Relaxed structures from a DFT study of SiH3(NMe2) adsorbed on AlN(10-10), with one NH2 on each top Al and one H on each top N

They can include metastable forms and reference structures, such as a clean host or a free molecule. Learned potentials proposed many of the starting structures, and made any amorphous part.

A slab (Al48C2H45N61Si), relaxed in r2SCAN+rVV10 with the first 72 atoms held:
157
Lattice="10.556 0 0 -4.6852 8.7729 0 0 0 35" pbc="T T F"
H 1.182 0.505 5
H 3.92 1.971 5
H 6.657 3.428 5
H -1.161 4.895 5
H 1.577 6.352 5
H 4.315 7.818 5
H 2.739 0.37 5.476
H 5.476 1.83 5.475
H 8.215 3.294 5.476
H 0.396 4.754 5.475
H 3.135 6.218 5.476
H 5.872 7.679 5.476
N 1.778 0.233 5.77
N 4.515 1.695 5.77
N 7.253 3.156 5.771
N -0.566 4.62 5.77
N 2.173 6.081 5.771
N 4.91 7.544 5.77
H 8.093 1.277 6.665
H 0.274 2.738 6.665
H 3.012 4.201 6.665
H 5.75 5.662 6.665
H -2.068 7.125 6.665
H 0.67 8.586 6.665
Al 1.391 0.721 7.49
Al 4.128 2.183 7.49
Al 6.866 3.645 7.49
Al -0.952 5.107 7.49
Al 1.786 6.569 7.49
Al 4.524 8.031 7.49
N 8.298 0.921 7.607
N 0.48 2.384 7.607
N 3.218 3.846 7.607
N 5.955 5.308 7.607
N -1.863 6.77 7.607
N 0.875 8.232 7.607
N 3.023 0.95 8.423
N 5.761 2.412 8.423
N -2.057 3.875 8.423
N 0.681 5.337 8.423
N 3.418 6.799 8.423
N -4.4 8.261 8.423
Al 6.633 0.752 8.457
Al 9.371 2.214 8.457
Al 1.553 3.676 8.457
Al 4.29 5.138 8.457
Al 7.028 6.6 8.457
Al -0.79 8.062 8.457
Al 0.003 0.001 10.213
N 6.924 0.212 10.232
Al 2.741 1.463 10.213
N -0.894 1.674 10.232
Al 5.479 2.925 10.213
N 1.843 3.136 10.232
Al -2.339 4.387 10.213
N 4.581 4.598 10.232
Al 0.398 5.849 10.213
N -3.237 6.06 10.232
Al 3.136 7.311 10.213
N -0.499 7.522 10.232
Al 5.278 0.001 11.131
N 1.648 0.213 11.116
Al 8.016 1.463 11.131
N 4.386 1.676 11.116
Al 0.198 2.925 11.131
N 7.124 3.138 11.116
Al 2.936 4.387 11.131
N -0.695 4.6 11.116
Al 5.673 5.849 11.131
N 2.043 6.062 11.116
Al -2.145 7.311 11.131
N 4.781 7.524 11.116
Al 1.369 0.732 12.906
N 8.295 0.944 12.92
Al 4.106 2.194 12.905
N 0.477 2.406 12.92
Al 6.844 3.656 12.905
N 3.215 3.869 12.92
Al -0.973 5.118 12.905
N 5.952 5.331 12.92
Al 1.765 6.581 12.905
N -1.866 6.793 12.92
Al 4.503 8.043 12.906
N 0.872 8.256 12.92
Al 6.65 0.732 13.822
N 3.014 0.944 13.806
Al -1.168 2.193 13.823
N 5.752 2.405 13.804
Al 1.57 3.656 13.822
N 8.49 3.865 13.8
Al 4.306 5.119 13.822
N 0.674 5.33 13.801
Al -3.511 6.581 13.822
N 3.41 6.793 13.806
Al -0.774 8.043 13.822
N -4.408 8.254 13.808
Al 10.545 0.017 15.585
N 6.932 0.221 15.613
Al 2.724 1.482 15.581
N -0.884 1.677 15.615
Al 5.459 2.947 15.578
N 1.852 3.142 15.613
Al 8.198 4.409 15.572
N 4.586 4.607 15.611
Al 0.38 5.871 15.574
N -3.232 6.069 15.611
Al 3.119 7.333 15.582
N -0.491 7.532 15.611
N 1.657 0.187 16.435
N 4.388 1.656 16.43
N 7.125 3.119 16.42
N -0.692 4.575 16.411
N 2.043 6.041 16.427
N 4.784 7.5 16.437
Al 8.034 1.458 16.543
Al 0.214 2.919 16.539
Al 2.954 4.38 16.543
Al 5.694 5.835 16.545
Al 0.613 8.764 16.543
Al -2.121 7.29 16.552
H -0.907 4.949 17.346
H 1.457 0.537 17.379
H 4.184 2 17.377
H 6.922 3.473 17.364
H 1.836 6.399 17.368
H 4.584 7.853 17.381
N -1.681 6.739 18.238
N 8.391 0.996 18.274
N 0.586 2.475 18.283
N 3.33 3.909 18.271
N 6.074 5.327 18.264
N 0.99 8.28 18.267
H -0.715 6.909 18.503
H 9.345 1.135 18.591
H 1.541 2.687 18.559
H 4.3 4.005 18.555
H 7.031 5.47 18.57
H 1.944 8.44 18.576
H 7.779 1.29 19.024
H -0.022 2.826 19.013
H 2.759 4.232 19.041
H 5.473 5.618 19.023
H 0.372 8.541 19.024
H -2.243 6.886 19.068
H -4.345 8.439 19.196
H 2.491 0.805 19.714
Si 1.243 0.205 20.241
H 0.49 1.226 21.03
H 5.688 6.781 21.144
N -2.943 7.605 21.161
H -0.954 8.219 21.378
H 6.963 5.661 21.642
C 6.621 6.701 21.706
H -1.258 6.53 21.804
C -1.671 7.545 21.85
H 6.396 6.914 22.762
H -1.753 7.824 22.91

A slab (Al48C2H45N61Si), relaxed in r2SCAN+rVV10 with the first 72 atoms held:
157
Lattice="10.556 0 0 -4.6852 8.7729 0 0 0 35" pbc="T T F"
H 1.182 0.505 5
H 3.92 1.971 5
H 6.657 3.428 5
H -1.161 4.895 5
H 1.577 6.352 5
H 4.315 7.818 5
H 2.739 0.37 5.476
H 5.476 1.83 5.475
H 8.215 3.294 5.476
H 0.396 4.754 5.475
H 3.135 6.218 5.476
H 5.872 7.679 5.476
N 1.778 0.233 5.77
N 4.515 1.695 5.77
N 7.253 3.156 5.771
N -0.566 4.62 5.77
N 2.173 6.081 5.771
N 4.91 7.544 5.77
H 8.093 1.277 6.665
H 0.274 2.738 6.665
H 3.012 4.201 6.665
H 5.75 5.662 6.665
H -2.068 7.125 6.665
H 0.67 8.586 6.665
Al 1.391 0.721 7.49
Al 4.128 2.183 7.49
Al 6.866 3.645 7.49
Al -0.952 5.107 7.49
Al 1.786 6.569 7.49
Al 4.524 8.031 7.49
N 8.298 0.921 7.607
N 0.48 2.384 7.607
N 3.218 3.846 7.607
N 5.955 5.308 7.607
N -1.863 6.77 7.607
N 0.875 8.232 7.607
N 3.023 0.95 8.423
N 5.761 2.412 8.423
N -2.057 3.875 8.423
N 0.681 5.337 8.423
N 3.418 6.799 8.423
N -4.4 8.261 8.423
Al 6.633 0.752 8.457
Al 9.371 2.214 8.457
Al 1.553 3.676 8.457
Al 4.29 5.138 8.457
Al 7.028 6.6 8.457
Al -0.79 8.062 8.457
Al 0.003 0.001 10.213
N 6.924 0.212 10.232
Al 2.741 1.463 10.213
N -0.894 1.674 10.232
Al 5.479 2.925 10.213
N 1.843 3.136 10.232
Al -2.339 4.387 10.213
N 4.581 4.598 10.232
Al 0.398 5.849 10.213
N -3.237 6.06 10.232
Al 3.136 7.311 10.213
N -0.499 7.522 10.232
Al 5.278 0.001 11.131
N 1.648 0.213 11.116
Al 8.016 1.463 11.131
N 4.386 1.676 11.116
Al 0.198 2.925 11.131
N 7.124 3.138 11.116
Al 2.936 4.387 11.131
N -0.695 4.6 11.116
Al 5.673 5.849 11.131
N 2.043 6.062 11.116
Al -2.145 7.311 11.131
N 4.781 7.524 11.116
Al 1.369 0.732 12.906
N 8.295 0.944 12.92
Al 4.106 2.194 12.906
N 0.477 2.406 12.92
Al 6.844 3.656 12.906
N 3.215 3.869 12.92
Al -0.974 5.118 12.905
N 5.952 5.33 12.92
Al 1.765 6.58 12.905
N -1.866 6.793 12.92
Al 4.502 8.043 12.906
N 0.872 8.255 12.919
Al 6.65 0.732 13.821
N 3.014 0.943 13.807
Al -1.168 2.194 13.822
N 5.752 2.404 13.805
Al 1.57 3.656 13.822
N -2.065 3.867 13.803
Al 4.307 5.118 13.823
N 0.673 5.329 13.803
Al -3.512 6.581 13.822
N 3.411 6.791 13.804
Al -0.773 8.043 13.821
N -4.408 8.255 13.807
Al 10.542 0.02 15.583
N 6.933 0.218 15.61
Al 2.725 1.483 15.583
N -0.886 1.681 15.612
Al 5.461 2.944 15.58
N 1.851 3.143 15.613
Al 8.196 4.409 15.576
N 4.588 4.604 15.612
Al 0.381 5.871 15.576
N -3.232 6.068 15.61
Al 3.12 7.331 15.579
N -0.491 7.531 15.608
N 1.651 0.191 16.436
N 4.39 1.651 16.433
N 7.127 3.115 16.424
N -0.695 4.581 16.424
N 2.045 6.039 16.425
N 4.785 7.5 16.432
Al 8.034 1.454 16.541
Al 0.215 2.919 16.54
Al 2.955 4.379 16.545
Al 5.693 5.835 16.547
Al -2.122 7.298 16.54
Al 0.616 8.759 16.545
H 1.458 0.536 17.383
H 4.184 1.994 17.379
H 6.922 3.48 17.364
H -0.903 4.932 17.368
H 1.838 6.395 17.367
H 4.576 7.86 17.373
N 8.427 0.963 18.26
N 0.582 2.457 18.276
N 3.333 3.906 18.268
N 6.097 5.328 18.258
N -1.749 6.795 18.261
N 1.012 8.258 18.259
H 9.383 1.154 18.542
H -0.781 6.932 18.539
H 1.977 8.385 18.547
H 1.549 2.595 18.555
H 4.299 3.988 18.566
H 7.049 5.518 18.559
H 7.824 1.223 19.029
H 0.004 2.822 19.023
H 2.748 4.186 19.044
H 5.481 5.534 19.032
H -2.316 7.167 19.015
H 0.425 8.549 19.03
H 3.174 0.908 19.352
H 5.904 7.694 19.831
H 0.029 0.616 20.323
C -4.43 8.378 20.663
Si 2.738 0.79 20.775
H -2.846 6.183 20.981
H 2.124 2.097 21.132
N -3.046 8.29 21.088
H 5.449 8.132 21.491
H 3.952 0.538 21.595
C -2.692 7.017 21.68
H -1.644 7.012 21.978
H -3.303 6.819 22.57

A slab (Al48C2H45N61Si), relaxed in r2SCAN+rVV10 with the first 72 atoms held:
157
Lattice="10.556 0 0 -4.6852 8.7729 0 0 0 35" pbc="T T F"
H 1.182 0.505 5
H 3.92 1.971 5
H 6.657 3.428 5
H -1.161 4.895 5
H 1.577 6.352 5
H 4.315 7.818 5
H 2.739 0.37 5.476
H 5.476 1.83 5.475
H 8.215 3.294 5.476
H 0.396 4.754 5.475
H 3.135 6.218 5.476
H 5.872 7.679 5.476
N 1.778 0.233 5.77
N 4.515 1.695 5.77
N 7.253 3.156 5.771
N -0.566 4.62 5.77
N 2.173 6.081 5.771
N 4.91 7.544 5.77
H 8.093 1.277 6.665
H 0.274 2.738 6.665
H 3.012 4.201 6.665
H 5.75 5.662 6.665
H -2.068 7.125 6.665
H 0.67 8.586 6.665
Al 1.391 0.721 7.49
Al 4.128 2.183 7.49
Al 6.866 3.645 7.49
Al -0.952 5.107 7.49
Al 1.786 6.569 7.49
Al 4.524 8.031 7.49
N 8.298 0.921 7.607
N 0.48 2.384 7.607
N 3.218 3.846 7.607
N 5.955 5.308 7.607
N -1.863 6.77 7.607
N 0.875 8.232 7.607
N 3.023 0.95 8.423
N 5.761 2.412 8.423
N -2.057 3.875 8.423
N 0.681 5.337 8.423
N 3.418 6.799 8.423
N -4.4 8.261 8.423
Al 6.633 0.752 8.457
Al 9.371 2.214 8.457
Al 1.553 3.676 8.457
Al 4.29 5.138 8.457
Al 7.028 6.6 8.457
Al -0.79 8.062 8.457
Al 0.003 0.001 10.213
N 6.924 0.212 10.232
Al 2.741 1.463 10.213
N -0.894 1.674 10.232
Al 5.479 2.925 10.213
N 1.843 3.136 10.232
Al -2.339 4.387 10.213
N 4.581 4.598 10.232
Al 0.398 5.849 10.213
N -3.237 6.06 10.232
Al 3.136 7.311 10.213
N -0.499 7.522 10.232
Al 5.278 0.001 11.131
N 1.648 0.213 11.116
Al 8.016 1.463 11.131
N 4.386 1.676 11.116
Al 0.198 2.925 11.131
N 7.124 3.138 11.116
Al 2.936 4.387 11.131
N -0.695 4.6 11.116
Al 5.673 5.849 11.131
N 2.043 6.062 11.116
Al -2.145 7.311 11.131
N 4.781 7.524 11.116
Al 1.37 0.732 12.906
N 8.295 0.945 12.92
Al 4.107 2.194 12.907
N 0.477 2.406 12.92
Al 6.844 3.656 12.905
N 3.215 3.868 12.921
Al -0.974 5.118 12.905
N 5.952 5.331 12.92
Al 1.765 6.58 12.905
N -1.866 6.793 12.92
Al 4.503 8.043 12.905
N 0.872 8.255 12.92
Al 6.649 0.733 13.822
N 3.015 0.944 13.808
Al -1.169 2.194 13.822
N 5.752 2.406 13.806
Al 1.57 3.655 13.823
N 8.489 3.867 13.804
Al 4.308 5.118 13.822
N 0.672 5.327 13.8
Al -3.512 6.581 13.822
N 3.412 6.792 13.801
Al -0.774 8.043 13.822
N -4.408 8.255 13.806
Al 10.542 0.022 15.582
N 6.931 0.221 15.611
Al 2.727 1.479 15.586
N -0.886 1.683 15.613
Al 5.462 2.944 15.582
N 1.853 3.139 15.615
Al 8.197 4.41 15.578
N 4.589 4.604 15.613
Al 0.38 5.872 15.572
N -3.232 6.069 15.611
Al 3.117 7.333 15.574
N -0.494 7.531 15.611
N 1.651 0.189 16.437
N 4.394 1.649 16.435
N 7.126 3.118 16.431
N -0.694 4.581 16.42
N 2.046 6.037 16.411
N 4.781 7.504 16.427
Al 8.036 1.453 16.543
Al 0.215 2.92 16.543
Al 2.952 4.381 16.54
Al 5.691 5.843 16.544
Al -2.124 7.297 16.545
Al 0.617 8.752 16.553
H 1.83 6.411 17.346
H 1.451 0.542 17.381
H 4.194 2 17.379
H 6.922 3.462 17.377
H -0.896 4.935 17.363
H 4.573 7.861 17.368
N 1.057 8.2 18.238
N 8.414 0.967 18.267
N 0.571 2.46 18.275
N 3.324 3.937 18.283
N 6.067 5.372 18.272
N -1.742 6.788 18.263
H 2.024 8.37 18.502
H 9.368 1.13 18.574
H 1.525 2.594 18.591
H 4.278 4.15 18.561
H 7.037 5.467 18.556
H -0.786 6.932 18.569
H 7.797 1.229 19.024
H -0.039 2.758 19.025
H 2.714 4.287 19.012
H 5.496 5.697 19.041
H -2.344 7.076 19.023
H 0.496 8.346 19.069
H 3.059 1.128 19.196
H 5.219 2.252 19.706
Si 3.967 1.663 20.237
H 3.226 2.691 21.029
H -2.158 8.244 21.133
N 4.457 0.284 21.154
H 6.448 0.888 21.379
H -0.889 7.117 21.632
C -1.226 8.158 21.697
H 1.446 7.977 21.815
C 5.724 0.222 21.852
H -1.454 8.372 22.752
H 5.639 0.508 22.911

A slab (Al48C2H45N61Si), relaxed in r2SCAN+rVV10 with the first 72 atoms held:
157
Lattice="10.556 0 0 -4.6852 8.7729 0 0 0 35" pbc="T T F"
H 1.182 0.505 5
H 3.92 1.971 5
H 6.657 3.428 5
H -1.161 4.895 5
H 1.577 6.352 5
H 4.315 7.818 5
H 2.739 0.37 5.476
H 5.476 1.83 5.475
H 8.215 3.294 5.476
H 0.396 4.754 5.475
H 3.135 6.218 5.476
H 5.872 7.679 5.476
N 1.778 0.233 5.77
N 4.515 1.695 5.77
N 7.253 3.156 5.771
N -0.566 4.62 5.77
N 2.173 6.081 5.771
N 4.91 7.544 5.77
H 8.093 1.277 6.665
H 0.274 2.738 6.665
H 3.012 4.201 6.665
H 5.75 5.662 6.665
H -2.068 7.125 6.665
H 0.67 8.586 6.665
Al 1.391 0.721 7.49
Al 4.128 2.183 7.49
Al 6.866 3.645 7.49
Al -0.952 5.107 7.49
Al 1.786 6.569 7.49
Al 4.524 8.031 7.49
N 8.298 0.921 7.607
N 0.48 2.384 7.607
N 3.218 3.846 7.607
N 5.955 5.308 7.607
N -1.863 6.77 7.607
N 0.875 8.232 7.607
N 3.023 0.95 8.423
N 5.761 2.412 8.423
N -2.057 3.875 8.423
N 0.681 5.337 8.423
N 3.418 6.799 8.423
N -4.4 8.261 8.423
Al 6.633 0.752 8.457
Al 9.371 2.214 8.457
Al 1.553 3.676 8.457
Al 4.29 5.138 8.457
Al 7.028 6.6 8.457
Al -0.79 8.062 8.457
Al 0.003 0.001 10.213
N 6.924 0.212 10.232
Al 2.741 1.463 10.213
N -0.894 1.674 10.232
Al 5.479 2.925 10.213
N 1.843 3.136 10.232
Al -2.339 4.387 10.213
N 4.581 4.598 10.232
Al 0.398 5.849 10.213
N -3.237 6.06 10.232
Al 3.136 7.311 10.213
N -0.499 7.522 10.232
Al 5.278 0.001 11.131
N 1.648 0.213 11.116
Al 8.016 1.463 11.131
N 4.386 1.676 11.116
Al 0.198 2.925 11.131
N 7.124 3.138 11.116
Al 2.936 4.387 11.131
N -0.695 4.6 11.116
Al 5.673 5.849 11.131
N 2.043 6.062 11.116
Al -2.145 7.311 11.131
N 4.781 7.524 11.116
Al 1.373 0.732 12.906
N 8.294 0.944 12.919
Al 4.107 2.194 12.906
N 0.477 2.406 12.919
Al 6.845 3.659 12.905
N 3.213 3.868 12.921
Al -0.972 5.12 12.906
N 5.951 5.331 12.921
Al 1.764 6.579 12.906
N -1.867 6.792 12.921
Al 4.503 8.043 12.904
N 0.87 8.253 12.919
Al 6.644 0.733 13.815
N 3.018 0.943 13.807
Al -1.169 2.197 13.816
N 5.754 2.407 13.804
Al 1.569 3.654 13.826
N -2.065 3.869 13.804
Al 4.306 5.116 13.826
N 0.674 5.329 13.807
Al -3.512 6.578 13.826
N 3.411 6.792 13.802
Al -0.774 8.04 13.825
N -4.406 8.254 13.802
Al -0.005 0.031 15.571
N 6.919 0.219 15.606
Al 2.736 1.484 15.587
N -0.895 1.684 15.606
Al 5.457 2.943 15.58
N 1.847 3.136 15.613
Al -2.345 4.414 15.58
N 4.586 4.599 15.616
Al 0.381 5.864 15.587
N 7.319 6.059 15.616
Al 3.113 7.333 15.571
N -0.498 7.521 15.613
N 1.659 0.192 16.423
N 4.404 1.65 16.438
N 7.131 3.122 16.419
N -0.685 4.57 16.438
N 2.053 6.04 16.422
N 4.785 7.516 16.407
Al 8.026 1.445 16.507
Al 0.217 2.906 16.55
Al 2.948 4.365 16.556
Al 5.68 5.838 16.553
Al -2.132 7.289 16.555
Al 0.599 8.748 16.55
H 1.436 0.511 17.372
H 4.185 2.032 17.372
H 6.974 3.418 17.385
H -0.88 4.964 17.372
H 1.913 6.403 17.372
H 4.615 7.827 17.364
N 8.252 1.02 18.318
N 0.494 2.329 18.266
N 3.261 3.815 18.268
N 5.806 5.595 18.338
N -1.849 6.721 18.267
N 0.924 8.196 18.266
H 7.765 0.168 18.592
H 9.232 0.951 18.592
H 1.447 2.325 18.609
H 0.394 7.403 18.608
H 4.088 4.265 18.658
H -2.675 6.271 18.655
H 5.452 6.328 18.94
H 5.635 0.107 19.012
H -0.089 2.688 19.012
H 2.527 3.903 18.959
H 6.184 4.882 18.965
H -1.519 7.379 18.962
H 6.171 2.135 19.105
H 8.491 3.368 19.107
Si 7.462 2.503 19.766
N 6.748 3.847 20.691
H 7.972 1.541 20.793
H 4.851 2.974 20.815
H -2.02 4.923 20.82
C 5.51 3.617 21.405
C 7.631 4.742 21.406
H 4.981 4.563 21.583
H 7.146 5.712 21.581
H 5.662 3.14 22.387
H 7.936 4.35 22.391
